| formula | symmetry | case | functional | remark | result |
|---|---|---|---|---|---|
| Ba2ZrTiO6 | Pmm2, #25 | (010) biaxial strain, ε∥ = +1%, ε⊥ = 0 | vdW-DF-cx | doubtful | hole eff. mass (directional harmonic avg.) 1.305 m₀ |
| AuP2SbSe6 | C2, #5 | - | r2SCAN+D3(BJ) | - | hole eff. mass (directional harmonic avg.) 0.809 m₀ |
| Ba2Nb2O7 | Cmc2_1, #36 | - | SCAN | doubtful | hole eff. mass (directional harmonic avg.) 2.544 m₀ |
| NaAgF2 | P4/mmm | - | GGA-PBEsol | doubtful: the gap is so narrow that the bands may be inverted | hole eff. mass (directional harmonic avg.) 1.248 m₀ |
| SrCaSn2O6 | Fm-3m, #225 | under 5 GPa pressure | revTPSS | - | hole eff. mass (directional harmonic avg.) 0.964 m₀ |
| h-BN | P63/mmc | +2.4% biaxial strain in the (0001) plane | rev-vdW-DF2 | doubtful | hole eff. mass (directional harmonic avg.) 0.969 m₀ |
| CuAlCl4 | P2/m, #10 | - | PBE+D3(BJ) | doubtful | hole eff. mass (directional harmonic avg.) 4.746 m₀ |
| K2GeF6 | P-3m1 | -0.75% uniaxial strain along [0001] | DFT-LDA | doubtful | hole eff. mass (directional harmonic avg.) 4.661 m₀ |
| AlInGa2O6 | P-3m1, #164 | - | GGA-PBEsol | - | hole eff. mass (directional harmonic avg.) 1.621 m₀ |
| Zr3TiO8 | Amm2, #38 | - | r²SCAN | doubtful | hole eff. mass (directional harmonic avg.) 1.736 m₀ |
| CrAl3O6 | R3, #146 | under 6 GPa pressure | SCAN | doubtful | hole eff. mass (directional harmonic avg.) 4.870 m₀ |
| Pb3HfSn2O9 | Cmmm, #65 | - | r²SCAN | doubtful | hole eff. mass (directional harmonic avg.) 1.759 m₀ |
| thortveitite-type In2Ge2O7 | - | +1% uniaxial deformation along [010] | TPSS | - | hole eff. mass (directional harmonic avg.) 1.311 m₀ |
| ScSn2BiO6 | Imm2, #44 | under 6 GPa pressure | GGA-PBE | - | hole eff. mass (directional harmonic avg.) 0.774 m₀ |
| Ti2N2O | Cmc2_1, #36 | - | GLLB-SC | doubtful | hole eff. mass (directional harmonic avg.) 2.291 m₀ |
| CdAl2Se2Te2 | C2, #5 | -1.5% equibiaxial strain in (001) | GGA-PBEsol | - | hole eff. mass (directional harmonic avg.) 0.296 m₀; strain energy 3.027 meV/atom; average of the two in-plane principal stresses (tension taken as positive) -1.092 GPa |